Computed values

Calculations on the 11 O atoms (those within 4 Å of the defect) at an O vacancy (charge +2; the missing O was bonded to 1 In, 1 Ga and 1 Zn; nearest metals Zn at 2.4 Å, In at 2.9 Å, Ga at 3.2 Å, Ga at 3.3 Å and Ga at 3.4 Å) in a-InGaZnO (In:Ga:Zn = 1:3:2) with DFT-r2SCAN (remark: not checked against measurements; a learned potential made the glass; without the cell's charged background, about 0.2 eV higher per unit of positive charge) yield a mean O 1s binding energy shift in the initial-state approximation, relative to the same atoms without the defect of 0.12 eV.

With CCSD(T)//ωB97X-D3(BJ), we obtain for the CF₃⁺ + NO + 2e⁻ channel in electron ionization of gas-phase CF₃NO (parent molecule: trifluoronitrosomethane) a thermochemical threshold at 0 K of 10.75 eV.